monoclinic Ga7AlN8 in Cm, monoclinic, N-site Si (site 2 of 6), substitution level 1/24 | r2SCAN+D3(BJ) (remark: doubtful: it includes the strain energy of another functional's geometry) | substitutional energy 6.18 eV